Simulation summary

compound  symmetry  system  functional  remark  result
Cs2PrF5  Pnma  -  G₀W₀@r2SCAN  4f levels left out  calculated band gap by G0W0 10.48 eV
BaGe2O5  Cmce  H_{i} defect  the study of a defect (r2SCAN, against HSE06's band edges)  -  defect's formation energy in mid-gap, under the growth that favours it -0.46 eV
Ag2GeTeS2  Cc  -  derived from HSE06, and from the study of self-trapping (r2SCAN, with the carrier's self-interaction removed), with any spin-orbit correction  -  calculated band gap, with any spin-orbit shift, less the depth of the self-trapped hole's level 1.01 eV
Si3As4  I-42m  (101) slab  r2SCAN+rVV10  -  surface energy 1.00 J/m2
Ho3PbN  Pm-3m  (310) slab  r²SCAN  -  work function 3.14 eV
InSe3  P1  -  HSE  -  calculated least direct gap 1.60 eV; calculated band gap with spin-orbit coupling 1.48 eV
Zr5NbC5  C2/m  -  GGA-PBEsol  -  density 6.83 g/cm³; energy above competing phases 56 meV/atom; states at Fermi level 0.30 per eV per atom
K2UOS3  Immm  (001) surface  r²SCAN  -  surface energy 0.15 J/m2